First-principles data

tetragonal CMn2RuZn (P4/mmm); vdW-DF-cx (remark: not the ground state); average DOS within approximately ±0.2 eV of the Fermi level: 0.850 states/eV per atom; spin polarization near the Fermi level: -31.12 %; maximum site-projected spin moment: 1.963 Bohr magnetons
W2VSe4Te2 (P3m1), -2% biaxial strain in the (0001) plane; r2SCAN+D3(BJ); average DOS within approximately ±0.2 eV of the Fermi level: 0.143 states/eV per atom; spin polarization near the Fermi level: -90.15 %; maximum site-projected spin moment: 1.074 Bohr magnetons
cubic GaLuOSc6 (F-43m); LAK; average DOS within approximately ±0.2 eV of the Fermi level: 0.552 states/eV per atom
Cr3Si-type PtV3, under uniaxial strain of -3% in the [111] direction; r2SCAN+rVV10; average DOS within approximately ±0.2 eV of the Fermi level: 1.333 states/eV per atom
hexagonal InNi6Zn (P-6m2), ferromagnetic (0001) sheets with alternating magnetization; r²SCAN; average DOS within approximately ±0.2 eV of the Fermi level: 0.832 states/eV per atom; spin polarization near the Fermi level: -64.21 %; maximum site-projected spin moment: 0.440 Bohr magnetons; total energy minus that of the run with ferromagnetic starting moments: 0.00 meV per Ni atom
tetragonal ordered CuS0.25Te0.75 (P4mm); LDA; average DOS within approximately ±0.2 eV of the Fermi level: 0.575 states/eV per atom
1T-NbS2 (P-3m1); optPBE-vdW; average DOS within approximately ±0.2 eV of the Fermi level: 0.638 states/eV per atom; average Fermi velocity: 4.168 10⁵ m/s; energy per atom referenced to the P63/mmc structure: 18.78 meV/atom
trigonal AgTa2Te4 (P3m1); rev-vdW-DF2; average DOS within approximately ±0.2 eV of the Fermi level: 0.618 states/eV per atom